Calculated properties

compound & system & method & remark & binding energy of the Pt 4f7/2 photoemission line (zero at the Fermi level, calibrated using one measured line) [eV] & ΔEB(Pt 4f7/2) relative to the substrate line [eV] \\
\hline
O-covered Pt(111) (0.25 ML, fcc sites, 2×2) & surface Pt atom (bonded to 9 Pt, and to C of the adsorbate; 1.1 Å below the adsorbate-free surface's top heavy atom) beside the adsorbed product of the step Ru(dmbd)(CO)3 → Ru(dmbd)(CO)2* + CO* (dmbd = 2,3-dimethylbutadiene), adsorbate coverage of 0.94 per nm² & PBEsol ΔSCF on r2SCAN+rVV10 geometries & its lab check passed, but had no case like this; the program warned about the relaxation's electronic state; the product may have lower forms & 72.17 & 1.11 \\